DFT results

With DD-PBE0 on HSE06 geometries, we obtain for a vacancy of In in bixbyite In2O3 in Ia-3 (charge 0, spin 1/2, on the In site with 6 O at a mean 2.19 Å, about C2 symmetry, nucleus: In with 5 O at 2.09 to 2.19 Å, 2.51 Å from the atom with the most spin, mean of 2 alike) a CQ(¹¹⁵In) of 293 MHz and a Voronoi spin population of the atom of -0.001 electrons.
With PBEsol on HSE06 geometries, we obtain for interstitial O in InGaZnO4 in P2/m (Ga and Zn ordered in rows, charge +1, spin 1/2, about Cs symmetry, nucleus: In with 6 O at 2.16 to 2.24 Å, 4.64 Å from the atom with the most spin) (remark: the state is in doubt) a CQ(¹¹⁵In) of 182 MHz and a Voronoi spin population of the atom of -0.001 electrons.